First-principles data

Within r²SCAN, the 13 O atoms (those within 4 Å of the defect) at interstitial H (charge -1; as H on metal; nearest metals Zn at 1.7 Å, In at 1.9 Å, Zn at 2.6 Å, Ga at 2.8 Å and Ga at 3.0 Å) in amorphous InGaZnO4 (cooled at 270 K/ps) (remark: not checked against measurements; a learned potential made the glass; usually not the lowest form at this charge; without the cell's charged background, about 0.2 eV higher per unit of positive charge) is found to have an initial-state ⟨E_B(defect) − E_B(no defect)⟩ for the O 1s level of the same atoms of -0.23 eV.